First-principles data

Sr2IrZn (space group Amm2) by r²SCAN => mean Bader basin volume V_Bader of Sr 22.0 Å3, mean Bader basin volume V_Bader of Ir 39.6 Å3, mean Bader basin volume V_Bader of Zn 27.7 Å3
La2Pt3Cu (space group Fmmm) by r²SCAN => average Bader charge of La 1.69 e, average Bader charge of Pt -1.08 e, average Bader charge of Cu -0.16 e
CuHgPuO5 (space group C2/c) by r2SCAN+U => cell volume per atom 15.1 Å3/atom
YZrB4 (space group Immm) by r²SCAN => elastic modulus c11 473 GPa, elastic modulus c12 49.2 GPa, elastic modulus c13 95.6 GPa, elastic modulus c22 479 GPa, elastic modulus c23 93.7 GPa, elastic modulus c33 398 GPa
Eu2IBr3 (space group P63mc) by r2SCAN+rVV10 => E_form -2.16 eV/atom
WPt3Cu2 (space group P4/mmm) by r²SCAN => bulk modulus K 236 GPa
La2AlSi2 (space group Pbam) by r²SCAN => orbital-resolved DOS at E_F for La 5d (eV⁻¹ per La atom) 0.49, orbital-resolved DOS at E_F for La 4f (eV⁻¹ per La atom) 0.082, orbital-resolved DOS at E_F for Al 3p (eV⁻¹ per Al atom) 0.21, orbital-resolved DOS at E_F for Si 3p (eV⁻¹ per Si atom) 0.14
FePd12Bi3 (space group P4/mmm) by r²SCAN => volume magnetization μ_0M 0.18 T, spin polarization of the density of states at the Fermi level -41 %